Calculated properties

Task: estimate the LAK on r²SCAN geometries result for an O atom (bonded to 1 Ga and 2 Zn at 1.81 to 1.93 Å) (the lower in coupling of 2 such) in amorphous oxide of Ga and Zn in the atomic ratio 1:2 (pristine, quenched model 7) (remark: such values missed their lab check; a learned potential made the glass).
Answer: quadrupole coupling C_Q of ¹⁷O 3.31 MHz

Q: What does harmonic transition-state theory on optB88-vdW//rev-vdW-DF2 give for the reaction SiH2I2* → SiHI2* + H* on Co/Si-terminated CoSi(100) precovered with 1.9 (Cp) per nm² (1.56 nm² cell) (remark: the same calculation in rev-vdW-DF2 missed its lab check on clean surfaces' barriers; it may split as it lands)?
A: The log10 of the forward rate constant in s⁻¹ (200 °C) is 9.4, the log10 of the forward rate constant in s⁻¹ (300 °C) is 10.1 and the log10 of the forward rate constant in s⁻¹ (400 °C) is 10.6.

Q: What does r²SCAN on HSE06 geometries give for B on Ga's site next to Fe on Ga's site in wurtzite GaN (P63mc) (charge -1, spin 2, about C1 symmetry, nucleus: B with 4 N at 1.59 to 1.70 Å, part of the defect, 3.13 Å from the atom with the most spin)?
A: The quadrupole coupling eQVzz/h of ¹¹B is -0.71 MHz and the net spin on the atom (in its Voronoi cell) is 0.004 electrons.

Q: What does HSE give for W on Ga's site with added H near the interface of amorphous Al2O3 on β-Ga2O3(-201) (β-Ga2O3, d = 0.3 Å from interface 1) (remark: one site in one model; this method missed its lab check)?
A: The isotropic W-183 hyperfine coupling of the atom with the most spin (charge state -1) is -110.9 MHz.